DFT results

compound, symmetry, theory, hole mass along the b-axis [mₑ], mh at 6° to [001] [mₑ], hole effective mass mh* at 6° from the (100) normal [mₑ]
Zn3AsICl2, Pm, r2SCAN+rVV10, 0.15, 1.7, 3.4